At the r²SCAN level, YIrGa2 (Cmcm) shows a g(EF) of 0.60 per eV per atom. At the HSE06 level, BaCaSb (P4/nmm) shows a magnitude of the largest Ca magnetic moment within atomic spheres of 0.18 μB and a magnitude of the largest Ba magnetic moment within atomic spheres of 0.16 μB.